## amorphous In2O3, O atom (neighbours In at 2.01 Å (which has 6 O), In at 2.10 Å (5 O), In at 2.14 Å (6 O)), defect-free, quenched sample 5, 1 eV broadening, energy scale calibrated to ZnO's measured peak
LAK with a full core hole on r2SCAN geometries results
remark: not checked against measurements; a learned potential made the glass
peak cross-section of the O K-edge absorption (1st of 2 peaks): 0.95 Mb
peak cross-section of the O K-edge absorption (2nd of 2 peaks): 0.80 Mb

## a-InGaZnO (In:Ga:Zn = 3:2:1), O atom (neighbours In at 2.11 Å (which has 5 O), In at 2.15 Å (6 O), In at 2.22 Å (6 O), In at 2.40 Å (6 O)), melt-quench model no. 7, without defects, 1 eV smearing, energy calibration from the experimental ZnO peak position
r2SCAN with a full core hole results
remark: not checked against measurements; a learned potential made the glass
peak cross-section of the O K-edge absorption (1st of 3 peaks): 1.07 Mb
peak cross-section of the O K-edge absorption (2nd of 3 peaks): 0.86 Mb
peak cross-section of the O K-edge absorption (3rd of 3 peaks): 0.39 Mb

## a-InGaZnO (In:Ga:Zn = 1:1:2), O atom (neighbours Ga at 1.86 Å (which has 4 O), Zn at 2.06 Å (4 O), In at 2.12 Å (6 O), In at 2.23 Å (6 O)), melt-quench model no. 5, without defects, 1 eV smearing, energy calibration from the experimental ZnO peak position
r2SCAN with half a core hole results
remark: not checked against measurements; a learned potential made the glass
peak cross-section of the O K-edge absorption (1st of 2 peaks): 1.20 Mb
peak cross-section of the O K-edge absorption (2nd of 2 peaks): 1.09 Mb

## amorphous In-Zn mixed oxide with a molar In-to-Zn ratio of 1:2, O atom (neighbours Zn at 1.93 Å (which has 4 O), Zn at 1.96 Å (4 O), In at 2.22 Å (6 O), In at 2.32 Å (5 O)), melt-quench model no. 1, without defects, 1 eV smearing, energy calibration from the experimental ZnO peak position
LAK with a full core hole on r2SCAN geometries results
remark: not checked against measurements; a learned potential made the glass
peak cross-section of the O K-edge absorption (1st of 4 peaks): 1.05 Mb
peak cross-section of the O K-edge absorption (2nd of 4 peaks): 0.76 Mb
peak cross-section of the O K-edge absorption (3rd of 4 peaks): 0.59 Mb
peak cross-section of the O K-edge absorption (4th of 4 peaks): 0.40 Mb

## low-density amorphous structure of InGaZnO4 at 4.75 grams per cubic centimetre, O atom (neighbours Ga at 1.89 Å (which has 4 O), Ga at 1.91 Å (4 O), Zn at 1.95 Å (4 O); 2.12 Å from the defect) at an O vacancy (charge +2; the missing O was bonded to 2 In and 1 Ga; nearest metals Ga at 2.0 Å, In at 2.4 Å, Zn at 2.8 Å, Ga at 2.8 Å and In at 2.8 Å), smeared by 1 eV, energy axis anchored to the peak position measured for ZnO
r2SCAN with a full core hole results
remark: not checked against measurements; a learned potential made the glass; includes a lasting rearrangement of the glass
peak cross-section of the O K-edge absorption (1st of 3 peaks): 1.09 Mb
peak cross-section of the O K-edge absorption (2nd of 3 peaks): 0.96 Mb
peak cross-section of the O K-edge absorption (3rd of 3 peaks): 0.45 Mb

## amorphous Ga-Zn mixed oxide with a molar Ga-to-Zn ratio of 2:1, O atom (neighbours Ga at 1.85 Å (which has 5 O), Zn at 1.93 Å (4 O), Zn at 2.02 Å (4 O)), melt-quench model no. 5, without defects, 1 eV smearing, energy calibration from the experimental ZnO peak position
r2SCAN with half a core hole results
remark: not checked against measurements; a learned potential made the glass
peak cross-section of the O K-edge absorption (1st of 3 peaks): 1.40 Mb
peak cross-section of the O K-edge absorption (2nd of 3 peaks): 0.66 Mb
peak cross-section of the O K-edge absorption (3rd of 3 peaks): 0.57 Mb

## amorphous In-Ga oxide (In:Ga = 1:5), O atom (neighbours Ga at 1.85 Å (which has 4 O), Ga at 1.86 Å (4 O), In at 2.16 Å (5 O)), defect-free, quenched sample 2, 1 eV broadening, energy scale calibrated to ZnO's measured peak
r2SCAN with a full core hole results
remark: not checked against measurements; a learned potential made the glass
peak cross-section of the O K-edge absorption (1st of 4 peaks): 1.19 Mb
peak cross-section of the O K-edge absorption (2nd of 4 peaks): 0.92 Mb
peak cross-section of the O K-edge absorption (3rd of 4 peaks): 0.59 Mb
peak cross-section of the O K-edge absorption (4th of 4 peaks): 0.36 Mb

## amorphous In-Ga-Zn oxide (In:Ga:Zn = 2:3:1), O atom (neighbours Ga at 1.94 Å (which has 6 O), Ga at 1.97 Å (5 O), In at 2.06 Å (5 O); 2.81 Å from the defect) at an O vacancy (charge 0; the missing O was bonded to 2 In and 1 Ga; nearest metals In at 2.2 Å, In at 2.3 Å, Ga at 2.9 Å, In at 3.0 Å and Zn at 3.4 Å), 1 eV broadening, energy scale calibrated to ZnO's measured peak
LAK with a full core hole on r2SCAN geometries results
remark: not checked against measurements; a learned potential made the glass; it may ionize in a larger cell
peak cross-section of the O K-edge absorption (1st of 3 peaks): 0.45 Mb
peak cross-section of the O K-edge absorption (2nd of 3 peaks): 0.93 Mb
peak cross-section of the O K-edge absorption (3rd of 3 peaks): 0.84 Mb